{"compound": "Si(100)-(2×1), with one H on each dimer atom", "system": "band of the C-C stretch of CH bonded to two C and Ru (mixed with the bend of CH bonded to two C and Ru; the higher in wavenumber of 2 such; 2 modes per cell) at the reacting site after the step Si-H* + RuCp2 → Si-Ru(C5H5)* + CpH, 1.2 nm² cell", "method": "rev-vdW-DF2", "remark": "the product may have lower forms", "intensity-weighted band center in the harmonic approximation [cm-1]": 1337}
{"compound": "rutile tin dioxide", "system": "Be substituting for Sn (Be_{Sn}), charge -2, Be relaxed off the site", "method": "GGA-PBEsol", "beryllium–oxygen separation for the 6th closest O in the combined coordination environment of Be and its unrelaxed site [Å]": 2.59, "Be–O bond-stretching force constant (6th closest O atom among the neighbours of Be and of its original site) [eV/Å²]": -1.6}